1. AlGaN₂ (P3m1), biaxially strained by -2% in the (0001) plane: PBEsol cell length a 3.083 Å, length of lattice vector c 5.147 Å, ρ 4.888 g/cc, average nearest-neighbor distance ⟨dNN⟩ 1.891 Å, shortest Al nearest-neighbour distance 1.881 Å, d_max from Al to its first coordination shell 1.891 Å
2. hexagonal lanthanum(III) oxide (P-3m1), -1% [0001] uniaxial strain: PBE softest optical mode frequency at q = 0 (negative if unstable) 99.09 cm-1, orientationally averaged electronic relative permittivity εr,∞ 4.773, directionally averaged long-wavelength refractive index 2.185, Δn (ne − no) -0.022; vs lab value: unstrained La2O3 (P-3m1): electronic permittivity = 4 (from refractive index squared), refractive index = 2.03 (at 589 nm)